Calculated properties

r2SCAN predicts that V2Pd3Pt4 (#12) has a largest on-site spin moment (sphere-integrated) of 1.35 μ_B.
r2SCAN+rVV10 gives Mg(H2PO4)2·2H2O (#14) a stiffness coefficient c11 of 80.5 GPa, a stiffness coefficient c12 of 37.8 GPa, a stiffness coefficient c13 of 25.1 GPa, a stiffness coefficient c22 of 104 GPa, a stiffness coefficient c23 of 46.4 GPa and a stiffness coefficient c33 of 94.6 GPa.
r2SCAN predicts that BaPd2SnAs (#139) has a hyperbolic window width of 0.00 eV and an average imaginary part of the interband relative permittivity (800–2500 nm) of 26.
r2SCAN+rVV10 shifted to the HSE06 gap gives TiTeO3F2 (#11) an index of refraction at 589 nm for light polarized perpendicular to the ab-plane of 1.92, an index of refraction for a-polarized light (589 nm) of 2.10 and a refractive index n along [010] at λ = 589 nm of 2.16.